At the r²SCAN level, Sc2Rh5CuSi2 (P4/mbm) shows an enthalpy of formation of -0.9 eV/atom.
At the r²SCAN level, LaMg2Ni2 (I4/mmm) shows a ⟨V_Bader⟩(La) of 23.3 Å^3, a ⟨V_Bader⟩(Mg) of 7.7 Å^3 and a ⟨V_Bader⟩(Ni) of 29.4 Å^3.
At the r²SCAN level, CoAs2 (P21/c) shows a bulk modulus of 142 GPa.
At the r2SCAN+U level, Ba3MgW2O9 (C2) shows an energy above hull (E_hull) of 43 meV per atom and a mass density of 7.76 g/cm³.
At the r2SCAN+rVV10 level, BaLaAuS3 (Pnma) shows a hole effective mass along b of 0.53 mₑ, a hole effective mass along [100] of 1.5 mₑ and a hole effective mass along the c axis of 1.8 mₑ.
At the r²SCAN level, HoErO2(CN2) (P3m1) (remark: 4f levels left out) shows a calculated E_gap of 4.4 eV.
At the r²SCAN level, CaZn3Si2 (C2/m) shows an average volume per atom of 18 Å3/atom.
According to r2SCAN+rVV10, Sr2PoBr2 (P-3m1) has an electron DOS effective mass of 0.53 mₑ, an effective DOS Nc (T = 300 K) of 9.7e+18 per cm³, an energy of the next conduction band above the lowest one of 0.60 eV, a hole mass of 1.3 mₑ, a density of states effective mass of holes of 2.9 mₑ and a VB effective density of states at 300 K of 1.3e+20 per cm³.
According to r²SCAN, BaSr6Ca2 (C2/m) has a (ρλ)_max (worst transport axis) of 56.5 ×10⁻¹⁶ Ω m² and a transport spin polarization of 18 %.
According to r²SCAN, RhPt2Zn (P4/mmm) has a zz component of the Rh electric-field-gradient tensor in its principal axis system of -2.55 ×10²¹ V/m², an electric field gradient asymmetry η at the rhodium nucleus of 0.00, a zz component of the Zn electric-field-gradient tensor in its principal axis system of -3.21 ×10²¹ V/m², an electric field gradient asymmetry η at the zinc nucleus of 0.00, a magnitude of e²qQ/h at the Zn site of 9.48 MHz and a max. NQR freq. (Zn) of 2.84 MHz.
At the r²SCAN level, La3InSi (Fmm2) shows a μ_0M_s of 0.059 T and a Fermi-level spin polarization of 28 %.
According to r²SCAN, Gd2YCuAl3Si2 (Amm2) has an average volume per atom of 19 Å3/atom.
At the r2SCAN+rVV10 shifted to the HSE06 gap level, ScH2Cl (R-3m) shows a calculated energy difference ΔE (absorption onset minus band gap) of 0.16 eV, a threshold energy for direct absorption of 10 per micrometer of 0.94 eV, a direct optical absorption coefficient α at λ = 589 nm of 11 per μm and a photovoltaic efficiency limit of a 0.5 μm film from direct optical transitions of 22.6 %.
At the r²SCAN level, MnAl (Pnma) shows an elastic stiffness C44 of 54.4 GPa, an elastic stiffness C55 of 43.6 GPa and an elastic stiffness C66 of 97.7 GPa.
According to r²SCAN, Gd2AlGe2 (C2/c) has an elastic stiffness C44 of 57.7 GPa, an elastic stiffness C55 of 55.0 GPa, an elastic stiffness C66 of 45.6 GPa, an elastic stiffness C15 of 2.6 GPa, an elastic stiffness C25 of -3.4 GPa and an elastic stiffness C35 of 6.1 GPa.
According to r²SCAN, V3Al2C (P4132) has a L* of 76, a CIELAB a* (+ red, − green) of 1, a yellowness (b*) of 0.00 and a C* of 1.
According to r²SCAN, Ca2LaZn4 (Immm) has an ε2 at 3 eV excluding the intraband (Drude) term of 3.9 and an ε2 at 5 eV excluding the intraband (Drude) term of 5.5.
At the r²SCAN level, CaSeF6 (R-3) shows a hole effective mass mh* in the (001) plane of 4.0 mₑ and a hole effective mass along the c axis of 3.1 mₑ.
According to r²SCAN, La5Al2Sn5 (C2/m) has a calculated band gap in the presence of spin-orbit coupling of 0.00 eV.
According to r2SCAN+rVV10, MgCl2·10H2O (C2/m) has a closest O–H contact distance of 0.97 angstrom, a closest Mg–O contact distance of 2.06 angstrom and a closest H–Cl contact distance of 2.10 angstrom.
At the r²SCAN level, TlRu2O8 (C2/m) shows a closest Ru–O contact distance of 1.70 angstrom and a closest Tl–O contact distance of 2.84 angstrom.
At the r²SCAN level, Cu2Al2TeSe3 (C2) shows an elastic stiffness C11 of 109 GPa, an elastic stiffness C12 of 54.3 GPa, an elastic stiffness C13 of 40.4 GPa, an elastic stiffness C22 of 92.8 GPa, an elastic stiffness C23 of 53.2 GPa and an elastic stiffness C33 of 104 GPa.
At the r²SCAN level, Mg2CoRuGe2 (Ibam) shows an occupation n_3d per Co atom of 8.1, an occupied Co 3d band centre relative to EF of -1.74 eV, an occupation n_4d per Ru atom of 7.7, an occupied Ru 4d band centre relative to EF of -2.55 eV, an occupation n_4s per Ge atom of 1.5 and an occupied Ge 4s band centre relative to EF of -9.27 eV.
According to r²SCAN, TiPt2Al2 (Pmmn) has an occupation n_3d per Ti atom of 2.8, an occupied Ti 3d band centre relative to EF of -2.51 eV, an occupation n_5d per Pt atom of 9.0, an occupied Pt 5d band centre relative to EF of -4.34 eV, an occupation n_3p per Al atom of 2.3 and an occupied Al 3p band centre relative to EF of -3.65 eV.